DFT results

corundum-type Ti2O3 (R-3c), (0001) surface / r2SCAN meta-GGA / workfunction 3.37 eV; vs experiment: Ti2O3 (R-3c): work function = 3.9 eV (single crystal, (10-12) face, UHV cleaved)
ScNi3B (Pm-3m), (111) surface, no spin / r2SCAN meta-GGA / workfunction 4.39 eV
TlAg$_{2}$IO$_{6}$ (R$\bar{3}$, No. 148), (0001) slab / r²SCAN+rVV10 / workfunction 5.64 eV
Co$_{3}$Si$_{5}$ (I4/m, No. 87), (210) slab / r2SCAN meta-GGA / workfunction 5.00 eV
Co$_{2}$Rh (Pnma, No. 62), (103) slab / r2SCAN meta-GGA / workfunction 4.70 eV
Cr$_{2}$Mn$_{3}$ (I4/mmm, No. 139), (110) slab / r²SCAN+rVV10 / workfunction 4.74 eV
Mg$_{2}$V$_{3}$Mo$_{6}$N$_{12}$ (P$\bar{3}$1m, No. 162), (11$\bar{2}$0) slab / DFT (PBEsol) / workfunction 3.91 eV
Mn2Fe2GaGe (P3m1), (11-20) surface / r2SCAN meta-GGA / workfunction 4.51 eV